First-principles data

ilmenite-type NiMnO3, (10-14) surface, top layer O, then 2 O, from the bulk band edges by HSE06 → CBM depth below vacuum 4.71 eV
BaNi2V2O8 [No. 148], (0001) surface, top layer a half layer of Ba, then O, from the bulk band edges by r²SCAN+U → CBM depth below vacuum 2.09 eV
LiCrSi2O6 [No. 14], (010) surface, top layer a half layer of Li2O4, then CrSi2O2, O, O, O, O, CrSi2O2 and Li2O4, from the bulk band edges by HSE06 → CBM depth below vacuum 3.52 eV
LiMgAsO4 [No. 62], (010) surface, top layer a half layer of Li, then O, from the bulk band edges by r2SCAN → CBM depth below vacuum 2.80 eV
Ru2Si3 [No. 60], (100) surface, top layer Si, then 2 Ru, from the bulk band edges by HSE06 → CBM depth below vacuum 4.00 eV
LaErS3 [P21/m], (10-3) surface, ending in S over Er, ErS, LaS and S, from the bulk band edges by r2SCAN (remark: 4f levels left out) → CBM depth below vacuum 4.48 eV
rhombohedral BaBiO3, (11-20) surface, top layer O, then O and O, from the bulk band edges by HSE06 → CBM depth below vacuum 4.28 eV
Gd3(BO3)S3 [No. 2], (001) surface, top layer S, then S and Gd, from the bulk band edges by r2SCAN → CBM depth below vacuum 4.74 eV
Pb3SnTe4 [No. 123], (111) surface, top layer SnTe, then PbTe, from the bulk band edges by HSE06 → CBM depth below vacuum 3.72 eV
coccinite (HgI2), (001) surface, top layer I, then Hg, from the bulk band edges by r²SCAN+rVV10 → CBM depth below vacuum 4.74 eV
elpasolite Cs2NaBiF6 [Fm-3m], (111) surface, ending in half a plane of Na over CsF3, from the bulk band edges by r2SCAN → CBM depth below vacuum -0.25 eV
ordered CdTe0.5Se0.5 [No. 122], (110) surface, top layer Cd, then TeSe, from the bulk band edges by r²SCAN+rVV10 → CBM depth below vacuum 4.68 eV
TcSbO2F8 [No. 14], (001) surface, top layer a half layer of F, then a half layer of F, O, F and TcF2, from the bulk band edges by r²SCAN+rVV10 → CBM depth below vacuum 6.69 eV
kesterite Cu2ZnGeS4 [No. 82], (112) surface, top layer S (out of 4 S), then Cu2ZnGe, from the bulk band edges by HSE06 → CBM depth below vacuum 5.22 eV
Ba2MgSeO6 [No. 225], (100) surface, top layer O, then 2 Ba, from the bulk band edges by r2SCAN → CBM depth below vacuum 2.13 eV
Cu2BeSnSe4 [No. 82], (103) surface, top layer Sn, then Se, from the bulk band edges by r2SCAN → CBM depth below vacuum 4.49 eV